Compound, Space group, Case, Functional, Remark, Result
LaBiAl2O6, R3, "neutral O vacancy (site 2 of 2), 40-atom cell, from the pure elements", MACE-MPA-0+D3(BJ) (machine-learned potential), -, formation energy 6.07 eV
GeS2, P42/nmc, "tungsten-for-germanium substitution, 1 of 8 replaced", vdW-DF-cx, -, substitution energy 0.24 eV
Cu6Pd6La, C2/m, "neutral nitrogen in an interstitial position, periodic cell with 26 atoms", r²SCAN, -, density of states within about 0.4 eV of the Fermi level 0.387 states/eV per atom
NiZnYGe2, I-4m2, "lanthanum-for-yttrium substitution, 1 of 5 replaced", optB88-vdW, -, density of states within about 0.4 eV of the Fermi level 0.269 states/eV per atom
AuNb2, -, "(100)-oriented film, with a thickness of about 8 Å", PBEsol, -, lattice constant a 3.350 Å; lattice constant b 9.285 Å; mean distance to the nearest neighbour 2.713 Å; height between the outermost atoms 6.841 Å
ordered PtSe1.8Te0.2, P1, "neutral platinum on the selenium site (site 7 of 9), 30 atoms per supercell, pure elements as reference", HSE06, doubtful: it includes the strain energy of another functional's geometry, formation energy 1.02 eV
PtRhSi, F-43m, -, PBEsol, -, density of states within about 0.4 eV of the Fermi level 0.325 states/eV per atom
Ba2SrLu2O5Te, I4/mmm, -, MACE-MPA-0 (machine-learned potential), -, formation energy -3.05 eV per atom